Within HSE, Ca6SeTe5 (C2/m, monoclinic) is found to have a formation energy of -1.89 eV per atom.
Within HSE, Zr3IrRhNiAl3 (P-6, hexagonal) is found to have a formation energy of -0.95 eV per atom.
KPH2 (Imm2) was studied in r²SCAN, where its formation energy equals -0.35 eV per atom.
Within rVV10, Ti2ZrNi (P4/mmm) is found to have a formation energy of -0.18 eV per atom.
Within r²SCAN, Ti3Pd (I4/mmm, tetragonal) is found to have a formation energy of -0.23 eV per atom.
Nb4MoSi (Cmmm, orthorhombic) was studied in vdW-DF3-opt1, where its formation energy equals -0.17 eV per atom.
InGa2As3 (I-4m2, tetragonal) was studied in PET-OMAD-S (machine-learned potential), where its formation energy equals -0.26 eV per atom.
ordered Ga0.2Al0.8Sb (Cm, monoclinic) was studied in r2SCAN+rVV10+SOC, where its formation energy equals -0.23 eV per atom.
ordered ZrTe1.75Se0.25 (P3m1, trigonal) was studied in HSE06+D3(BJ) (remark: doubtful: it includes the strain energy of another functional's geometry), where its formation energy equals -1.08 eV per atom.
Within LDA, Nb2Se5 (C2/c) (remark: doubtful: it includes the strain energy of another functional's geometry) is found to have a formation energy of -0.53 eV per atom.
CaAg2SiSe4 (I222, orthorhombic) was studied in TM, where its formation energy equals -0.67 eV per atom.
Within r²SCAN, CuHf2Bi3 (P-4m2, tetragonal) is found to have a formation energy of -0.08 eV per atom.